Computed values

amorphous In-Ga oxide (In:Ga = 2:1), In atom (bonded to 6 O; 3.12 Å from the defect) at interstitial H (charge +1; as a hydroxyl; nearest metals In at 2.5 Å, In at 2.7 Å, Ga at 2.7 Å, In at 2.7 Å and In at 2.9 Å) / r²SCAN (remark: such values missed their lab check, which had only other elements; a learned potential made the glass) / ¹¹⁵In quadrupolar coupling constant C_Q: -188 MHz / asymmetry ηQ of the quadrupole coupling tensor: 0.69
amorphous In-Zn oxide (In:Zn = 2:1), In atom (bonded to 6 O; 3.87 Å from the defect) at an O vacancy with one H 3.8 Å away (charge -1; as H on metal; the missing O was bonded to 3 In and 1 Zn; the metals nearest to the vacant site are Zn at 1.8 Å, In at 1.8 Å, In at 2.2 Å, Zn at 2.9 Å and In at 3.2 Å) / LAK on r2SCAN geometries (remark: such values missed their lab check, which had only other elements; a learned potential made the glass; it may ionize in a larger cell; metals trap two of the electrons, and in HSE06 such forms are almost never as stable as charge +1) / ¹¹⁵In quadrupolar coupling constant C_Q: 228 MHz
amorphous In-Ga-Zn-O (In:Ga:Zn = 4:1:1), In atom (neighbours O at 2.14, 2.16, 2.16, 2.21, 2.34 and 2.39 Å; nearest metal Zn at 3.07 Å; 2.65 Å from the defect) at interstitial H (charge +1; as a hydroxyl; nearest metals In at 2.5 Å, In at 2.6 Å, In at 2.6 Å, In at 2.7 Å and Ga at 2.8 Å) / LAK on r2SCAN geometries (remark: such values missed their lab check, which had only other elements; a learned potential made the glass) / ¹¹⁵In quadrupolar coupling constant C_Q: 240 MHz / asymmetry ηQ of the quadrupole coupling tensor: 0.50
amorphous In-Zn oxide (In:Zn = 5:1), In atom (bonded to 6 O at 2.14 to 2.46 Å), defect-free, quenched sample 4 / r2SCAN with semicore states (remark: such values missed their lab check, which had only other elements; a learned potential made the glass) / ¹¹⁵In quadrupolar coupling constant C_Q: -80 MHz